Relaxed structures from a DFT study of the reaction Cu(P(CH3)3)(Cp)* → Cu(Cp)* + P(CH3)3* on Al-terminated θ-CuAl2(001) precovered with 6.6 CH3 per nm²

They can include metastable forms and reference structures, such as a clean host or a free molecule. Learned potentials proposed many of the starting structures, and made any amorphous part.

A slab (Al80C12Cu30H36), relaxed in rev-vdW-DF2 with the first 60 atoms held:
158
Lattice="13.5152 0 0 0 13.5152 0 0 0 27.5" pbc="T T F"
Al 2.275 0.068 6
Al 5.474 0.428 6
Al 13.447 2.275 6
Al 3.131 2.635 6
Al 7.681 2.771 6
Al 10.88 3.131 6
Al 5.338 4.978 6
Al 8.537 5.338 6
Al 13.087 5.474 6
Al 2.771 5.834 6
Al 10.744 7.681 6
Al 0.428 8.041 6
Al 4.978 8.177 6
Al 8.177 8.537 6
Al 2.635 10.384 6
Al 5.834 10.744 6
Al 10.384 10.88 6
Al 0.068 11.24 6
Al 8.041 13.087 6
Al 11.24 13.447 6
Cu 0 0 7.218
Cu 9.461 1.352 7.218
Cu 5.406 2.703 7.218
Cu 1.352 4.055 7.218
Cu 10.812 5.406 7.218
Cu 6.758 6.758 7.218
Cu 2.703 8.109 7.218
Cu 12.164 9.461 7.218
Cu 8.109 10.812 7.218
Cu 4.055 12.164 7.218
Al 3.987 0.924 8.435
Al 7.186 1.284 8.435
Al 11.736 1.419 8.435
Al 1.419 1.779 8.435
Al 9.393 3.627 8.435
Al 12.591 3.987 8.435
Al 3.627 4.122 8.435
Al 6.826 4.482 8.435
Al 1.284 6.33 8.435
Al 4.482 6.69 8.435
Al 9.033 6.826 8.435
Al 12.232 7.186 8.435
Al 6.69 9.033 8.435
Al 9.889 9.393 8.435
Al 0.924 9.529 8.435
Al 4.122 9.889 8.435
Al 12.096 11.736 8.435
Al 1.779 12.096 8.435
Al 6.33 12.232 8.435
Al 9.529 12.591 8.435
Cu 0 0 9.653
Cu 9.461 1.352 9.653
Cu 5.406 2.703 9.653
Cu 1.352 4.055 9.653
Cu 10.812 5.406 9.653
Cu 6.758 6.758 9.653
Cu 2.703 8.109 9.653
Cu 12.164 9.461 9.653
Cu 8.109 10.812 9.653
Cu 4.055 12.164 9.653
Al 2.596 10.43 10.742
Al 3.118 2.619 10.818
Al 10.922 3.085 10.791
Al 5.349 4.961 10.801
Al 8.518 5.255 10.817
Al 13.107 5.466 10.798
Al 2.802 5.785 10.775
Al 10.703 7.728 10.813
Al 0.424 8.03 10.811
Al 5.012 8.216 10.757
Al 5.854 10.775 10.827
Al 2.246 0.038 10.881
Al 5.516 0.435 10.883
Al 13.488 2.209 10.896
Al 7.677 2.768 10.887
Al 8.135 8.55 10.876
Al 0.016 11.274 10.853
Al 8.033 13.076 10.913
Al 10.373 10.881 11.019
Al 11.243 13.433 10.999
Cu 5.375 2.754 12.138
Cu 1.394 4.003 12.132
Cu 10.828 5.382 12.071
Cu 6.729 6.722 12.082
Cu 2.691 8.071 12.077
Cu 12.203 9.475 12.136
Cu 4.085 12.155 12.109
Cu 9.466 1.368 12.164
Cu 8.08 10.719 12.195
Cu 0.015 13.491 12.241
Al 12.584 3.813 12.948
Al 4.365 6.543 12.944
Al 9.052 6.861 12.908
Al 1.123 9.704 12.944
Al 4.25 9.739 12.931
Al 3.769 0.998 12.955
Al 12.314 7.147 13.046
Al 1.268 6.289 13.093
Al 7.204 1.442 13.215
Al 9.371 12.591 13.233
Al 9.859 3.517 13.399
Al 6.289 4.669 13.449
Al 10.025 9.367 13.418
Al 11.688 1.24 13.524
Al 3.475 3.88 13.542
Al 6.883 8.794 13.518
Al 6.122 11.595 13.516
Al 1.187 1.845 13.555
Al 12.727 11.51 13.566
Al 2.012 12.294 13.559
C 6.927 1.386 15.181
C 9.38 12.303 15.2
C 9.811 4.057 15.324
H 5.886 1.653 15.421
C 6.562 4.875 15.409
H 9.575 5.129 15.403
C 10.284 8.984 15.381
H 8.755 11.429 15.417
C 11.34 1.186 15.496
C 0.968 1.845 15.544
C 3.356 4.004 15.539
C 6.943 8.528 15.501
C 5.879 11.795 15.486
C 2.431 12.372 15.515
H 7.583 2.159 15.611
H 11.354 8.791 15.562
C 12.749 11.322 15.558
H 10.37 12.139 15.63
H 7.162 0.437 15.667
H 10.267 1.314 15.693
H 10.838 3.926 15.699
H 7.59 5.145 15.671
H 5.914 5.705 15.728
H 9.729 8.075 15.655
H 5.325 12.711 15.725
H 8.949 13.181 15.696
H 2.305 4.104 15.843
H 7.486 7.618 15.791
H 0.026 10.602 15.816
H 5.274 10.942 15.829
H 2.833 11.386 15.805
H 3.193 13.127 15.754
H 0.366 0.989 15.868
H 0.493 2.762 15.924
H 3.893 4.901 15.876
H 5.906 8.432 15.866
H 11.669 0.27 15.999
H 1.959 1.754 16.008
H 11.866 2.03 15.96
H 9.138 3.494 15.984
H 6.277 3.979 15.974
H 7.4 9.382 16.021
H 11.812 10.94 15.975
H 3.783 3.137 16.068
H 9.96 9.782 16.063
H 6.817 11.794 16.055
H 12.991 12.272 16.052
H 1.551 12.572 16.137
